First-principles data

monoclinic RaW(PO4)2 (space group C2/m, No. 12) | r2SCAN+U | electron effective mass: 11.00 m_e
KLiMnSe2 (space group I-4m2) | DFT (r2SCAN) | electron effective mass: 1.50 m_e
PbCuAsO4 (space group P-1) | DFT (r2SCAN) | electron effective mass: 0.77 m_e
KCaRhH6 (space group F-43m) | DFT (r2SCAN) | electron effective mass: 0.60 m_e
BaLuHO2 (space group P3221) | DFT (r2SCAN) | electron effective mass: 1.90 m_e
monoclinic K4B10O15(OH)4 (space group C2/c, No. 15) | DFT (r2SCAN) | electron effective mass: 0.63 m_e
monoclinic Ba2SbO2SBr (space group P21/m, No. 11) | r2SCAN+rVV10 | electron effective mass: 1.10 m_e
Ca3CoRhO6 (space group C2/c) | r2SCAN+U | electron effective mass: 8.40 m_e
triclinic C11H13ClN2O5S (space group P-1, No. 2) | r2SCAN+rVV10 | electron effective mass: 15.00 m_e
NaAg2Be2F7 (space group R32) | DFT (r2SCAN) | electron effective mass: 0.83 m_e
tetragonal LiHgVO4 (space group P-421m, No. 113) | r2SCAN+rVV10 | electron effective mass: 1.10 m_e
rhombohedral Rb4La3USe8 (space group R-3m, No. 166) | r2SCAN+rVV10 | electron effective mass: 0.70 m_e
trigonal Rb3YPu2O9 (space group P3m1, No. 156) | DFT (r2SCAN) | electron effective mass: 15.00 m_e
Li3CaVN3 (space group R-3) | DFT (r2SCAN) | electron effective mass: 4.80 m_e
CsCdPO4 (space group P21) | DFT (r2SCAN) | electron effective mass: 0.51 m_e
rhombohedral Pb2PoS (space group R-3m, No. 166) | r2SCAN+rVV10 | electron effective mass: 0.14 m_e
BaCuO2 (space group P4/mmm) | hybrid DFT (HSE06) | electron effective mass: 0.39 m_e
FrBr2 (space group I4/mmm) | r2SCAN+rVV10 | electron effective mass: 1.50 m_e
trigonal Ca6N3IBr2 (space group P-3m1, No. 164) | DFT (r2SCAN) | electron effective mass: 0.61 m_e
monoclinic Ba5Mo2O10 (space group Cc, No. 9) | r2SCAN+U | electron effective mass: 9.40 m_e
full-Heusler Na2TlSb | r2SCAN+rVV10 | electron effective mass: 0.15 m_e
rhombohedral BaSrNH (space group R3m, No. 160) | DFT (r2SCAN) | electron effective mass: 1.30 m_e
orthorhombic CsLiAc2O4 (space group Cmcm, No. 63) | DFT (r2SCAN) | electron effective mass: 0.72 m_e
rhombohedral Na3Sr3TcO8 (space group R-3m, No. 166) | DFT (r2SCAN) | electron effective mass: 3.40 m_e
trigonal Rb3CaPb2Br9 (space group P-3m1, No. 164) | r2SCAN+rVV10 | electron effective mass: 0.54 m_e
monoclinic NaLi3ZnTeO6 (space group C2, No. 5) | DFT (r2SCAN) | electron effective mass: 0.52 m_e
tetragonal CrSnMoO6 (space group P42nm, No. 102) | r2SCAN+U | electron effective mass: 4.50 m_e
orthorhombic PbV2O6 (space group Pnma, No. 62) | DFT (r2SCAN) | electron effective mass: 6.90 m_e
SrLaAgSeS2 (space group Cmcm) | r2SCAN+rVV10 | electron effective mass: 1.10 m_e
NaLiPo (space group P4/nmm) | r2SCAN+rVV10 | electron effective mass: 0.16 m_e
K2EuBr4 (space group Pbam) | r2SCAN+rVV10 | electron effective mass: 0.42 m_e
orthorhombic BaDy2CoO5 (space group Pnma, No. 62) | r2SCAN+U | electron effective mass: 5.10 m_e